First-principles data

When an O atom (neighbours Ga at 1.91 Å (which has 4 O), Zn at 1.94 Å (3 O), Zn at 2.02 Å (3 O), Zn at 2.21 Å (6 O); 3.03 Å from the defect) at an O vacancy (charge 0; the missing O was bonded to 1 In, 1 Ga and 2 Zn; nearest metals Ga at 1.5 Å, In at 1.9 Å, Zn at 2.2 Å, Zn at 2.5 Å and In at 3.5 Å) in amorphous InGaZnO4 (cooled at 270 K/ps) (1 eV broadening, energy scale calibrated to ZnO's measured peak) is calculated with LAK with a full core hole on r2SCAN geometries (remark: not checked against measurements; a learned potential made the glass), the O K-edge absorption cross section at the 1st of 3 peaks is 0.84 Mb, the O K-edge XAS peak cross-section (peak 2 of 3) is 0.90 Mb and the O K-edge NEXAFS cross section at the 3rd of 3 maxima is 1.21 Mb.